1. O2 adsorbed on the hydroxylated anatase TiO2 (001) surface (4.7 terminal OH nm⁻²), associative (non-dissociative) adsorption at 0.78 nm⁻²: r2SCAN+rVV10 (remark: the real surface's reconstruction is left out) closest nonbonded contact between adsorbate O and surface Ti 3.39 Å, largest change in O–O bond distance upon adsorption 0.000 Å
2. Mo(CO)6 on O-capped TiN(111), one full O layer on the next layer's N sites, associative (non-dissociative) adsorption at 1.08 nm⁻²: r2SCAN+rVV10 (remark: an idealized termination) closest nonbonded contact between adsorbate O and surface Ti 3.49 Å